| Compound | System | Functional | Remark | Result |
|---|---|---|---|---|
| substitutional F on the N site in the TiN(111)/orthorhombic Hf0.5Zr0.5O2/TiN(111) stack with 5.6 extra O atoms per nm² | 1.0 Å deep in the electrode from interface 1, site with 6 Ti nearest neighbours, areal density 6.3×10¹³ cm⁻² | DFT (r2SCAN) | one site in one model; not checked against measurements | formation energy at the electrode's Fermi level (against F2 molecules and N2 molecules) 0.52 eV |
| (010)-oriented monoclinic HfO2 between two (001)-oriented TiN electrodes with O added at an areal density of 3.7 nm⁻² | O atom (bonded to 1 Ti at 1.81 Å and 1 Hf at 1.97 Å with an angle of 122°; 2.5 Å from the defect's centre; 1.9 Å into the monoclinic HfO2(010) from the electrode's outer plane) at interstitial F (2.6 Å into the monoclinic HfO2(010) from the electrode's outer plane) in a stack | PBEsol ΔSCF on r2SCAN geometries | atoms' shifts narrowly missed their lab check; one small model of the interface; includes a wider rearrangement of the stack; the oxide's binding energies are probably too high | core-level O 1s binding energy (from the Fermi level, calibrated to one measured line) 529.89 eV |
| gas-phase dissociation Zr(NHMe)4 → Zr(NHMe)3 + NHMe | - | PBE0-D3(BJ)//ωB97X-D3(BJ) | not checked against measurements | bond dissociation energy at 0 K 3.75 eV |
| the gas-phase dissociative ionization e⁻ + VO(OiPr)2 → VO(OiPr) + OiPr⁺ (rearranged) + 2 e⁻ | - | PBE0-D3(BJ)//ωB97X-D3(BJ) | not checked against measurements | thermochemical threshold energy at 0 K 9.89 eV |
| reaction HI* + O* → OH* + I* on Ni/Si-terminated NiSi(010) (axes b < a < c) | - | optB88-vdW//rev-vdW-DF2 | the same calculation in rev-vdW-DF2 missed its lab check; a lower minimum lies just before the saddle | activation barrier from the separately adsorbed reactants 0.13 eV |
| gas-phase ion-pair formation e⁻ + PH2(tBu) → PH(tBu)⁺ (rearranged) + H⁻ + e⁻ | - | PBE0-D3(BJ)//ωB97X-D3(BJ) | not checked against measurements | thermochemical threshold energy at 0 K 9.39 eV |
| NH3(ads) → NH2(ads) + H(ads) on Ir(111) at a NH precoverage of 7.8 nm⁻² | lateral cell area: 1.03 nm² | rev-vdW-DF2 | - | N-H distance in the transition state (breaking bond) 1.65 Å; magnitude of the transition state's imaginary frequency (rigid slab) 363 cm-1; net Bader charge on the adsorbate in the transition state -0.20 e; zero-point correction to the forward barrier -0.19 eV |
| metathesis reaction Rh(CH2CHCH2)(CO)2 + Al(CH3)3 → Rh(CH3)(CO)2 + Al(CH2CHCH2)(CH3)2 in the gas phase | - | ωB97M-V//ωB97X-D3(BJ) | not checked against measurements | reaction enthalpy at 298 K 151.8 kJ/mol; Gibbs energy of reaction at 100 °C and 1 bar 142.2 kJ/mol; Gibbs energy of reaction at 200 °C and 1 bar 139.1 kJ/mol; Gibbs energy of reaction at 300 °C and 1 bar 135.9 kJ/mol; Gibbs energy of reaction at 400 °C and 1 bar 132.6 kJ/mol |
| clean (0001) face of α-phase Al2O3 | band of the C-H stretch of CH3 bonded to N (the 2nd highest in wavenumber of 3 such; 2 modes per cell) at the reacting site after the step SiMe3(NMe2) → SiMe3* + NMe2*, A_cell = 1.4 nm² | rev-vdW-DF2 | the product may have lower forms | mean length of the stretching bonds 1.113 Å |
| a (100) superlattice of rutile TiO2 and SiO2 | 7 and 1 cation planes in turn, stress-free, space group P2/m | DFT (LDA) | not checked against measurements | computed band gap 1.65 eV |
| wurtzite-type GaN(0001) capacitor with Hf-terminated HfN(111) electrodes at zero bias | monodomain film 8 cation layers thick, rock-salt-type HfN strained into registry with it | PBEsol on r2SCAN+rVV10 geometries | not checked against measurements; an interface reacted; a band edge is near the Fermi level in r2SCAN+rVV10, so carriers may spill into the film | out-of-plane electric field in the film (negative if it opposes the polarization) -6.2 MV/cm |
| amorphous phase of Al3O3N | one H2O molecule, most stable site in a single supercell, center 1.6 Å from the nearest unperturbed host atom, shortest guest–host distance d(H–O) = 1.52 Å, static | r2SCAN+rVV10 | a learned potential made the glass; bonds of the glass change; for the intact gas, which may also react with the glass | harmonic wavenumber of the guest with the glass held still (highest mode) 3080 cm-1; harmonic wavenumber of the guest with the glass held still (2nd highest mode) 2760 cm-1; harmonic wavenumber of the guest with the glass held still (3rd highest mode) 1630 cm-1; harmonic wavenumber of the guest with the glass held still (4th highest mode) 1040 cm-1; harmonic wavenumber of the guest with the glass held still (5th highest mode) 950 cm-1; harmonic wavenumber of the guest with the glass held still (6th highest mode) 850 cm-1 |
| gaseous GeH2(iPr) | name: dihydrido(isopropyl)germanium | ωB97M-V without VV10//ωB97X-D3(BJ) | - | dipole moment 0.99 D |
| single gas-phase pair of neutral Fe and Pb atoms | lowest electronic state found, head-on collision, vs. center-of-mass energy | scalar-relativistic MP2 | not checked against measurements; lacks spin-orbit coupling, which matters here; less sure, as one determinant describes the pair poorly | distance of closest approach (at 10 eV) 1.676 Å; distance of closest approach (at 30 eV) 1.433 Å |
| reaction Ru(C2H5)Cp(CO)2* + O* → Ru(C2H4)Cp(CO)2* + OH* on Ru(0001) precovered with 7.5 O per nm² | lateral cell area: 1.59 nm² | optB88-vdW//rev-vdW-DF2 | the same calculation in rev-vdW-DF2 missed its lab check on clean surfaces' barriers; the clean surface's cell may differ in width | energy of the transition state less that on the clean surface, both relative to the gas 1.57 eV |
| gas-phase dissociation SiCl2(NEt2) → SiCl2 + NEt2 | - | r2SCAN-D4//ωB97X-D3(BJ) | not checked against measurements | bond dissociation energy at 0 K 2.30 eV |
| fluorinated monoclinic HfO2(-111), with 18.3 F per nm² | one impact of a neutral 5 eV H atom, incident along the normal, aimed at a point 0.1 Å from the highest Hf atom, on a line that passes 0.54 Å from F 1.8 Å above the top and 0.10 Å from Hf at the top, slab at 0 K | r2SCAN molecular dynamics | the total energy wasn't well conserved; one trajectory, not a mean | greatest recoil energy of any of the slab's O atoms 0.05 eV; greatest recoil energy of any of the slab's Hf atoms 0.04 eV; greatest recoil energy of any of the slab's F atoms 0.46 eV |
| gas-phase ion-pair formation e⁻ + MoCp(CO)3 → Mo(CO)3⁺ + Cp⁻ + e⁻ | - | PBE0-D3(BJ)//ωB97X-D3(BJ) | not checked against measurements | thermochemical threshold energy at 0 K 10.17 eV |
| gaseous BCl(OH) | name: chloro(hydroxo)boron | CCSD(T)//ωB97X-D3(BJ) | not checked against measurements | vertical ionization energy 8.67 eV; adiabatic ionization energy 7.08 eV; vertical electron affinity 0.55 eV; adiabatic electron affinity (the anion is in loosely held pieces) 2.03 eV; anion vertical detachment energy (the anion is in loosely held pieces) 4.66 eV |
| single Co adatom on the Nb(110) surface | - | transition-state theory on RPBE with r2SCAN+rVV10's prefactor | the same calculation in r2SCAN+rVV10 missed its lab check on barriers; functionals disagree on its spin | rate per path of hopping in the easiest direction (25 °C) 550000 s⁻¹; rate per path of hopping in the easiest direction (100 °C) 1.1e+07 s⁻¹; rate per path of hopping in the easiest direction (250 °C) 3.5e+08 s⁻¹; rate per path of hopping in the easiest direction (400 °C) 2.3e+09 s⁻¹ |
| second transition state of Si-O bond breaking during aqueous etching of SiO2 with HF (modeled by the SiF3-OSiH3 cluster) | 3 further explicit waters, etchant at 1 mol/L, associative path; at this point: Si-O forms and H transfer | B3LYP-D4/C-PCM | - | Si-O distance (bond to the leaving group) 1.703 Å; magnitude of the imaginary frequency 61 cm-1; Si-O distance (forming bond) 2.931 Å; angle between the forming bond and the bond to the leaving group 75 degrees |
| N vacancy near the interface of SiO2 on Si3N4 | distance to interface 2 = 6.2 Å, in a-Si3N4, Si coordination number 3 | hybrid DFT (HSE06) | one site in one model | net spin moment (charge state +1) 0.00 μB; shortest distance across the vacancy, Si-Si (charge state +1) 2.82 Å |
| amorphous In-Ga oxide (In:Ga = 2:1) | Ga atom (bonded to 4 O; 2.80 Å from the defect) at interstitial H (charge -1; as a hydroxyl; nearest metals Ga at 2.4 Å, In at 2.6 Å, In at 2.6 Å, Ga at 2.8 Å and In at 2.9 Å) | HSE06 on r2SCAN geometries | such values missed their lab check; a learned potential made the glass; metals trap two of the electrons, and in HSE06 such forms are almost never as stable as charge +1 | quadrupole coupling C_Q of ⁷¹Ga 17.0 MHz |
| unsupported w-GaN(0001) film (P6_3mc, 4 cation layers) | bare, faces named by its polarization as cut | PBEsol on r2SCAN+rVV10 geometries | not checked against measurements; the film left that phase as it relaxed, and what it became depends on the search | excess energy per surface area (mean of both faces, relative to the crystal) 2.289 J/m²; energy relative to the bulk wurtzite (P63mc) phase 627.5 meV per cation; vacuum level at the polarization's positive face minus that at its negative face 0.01 eV |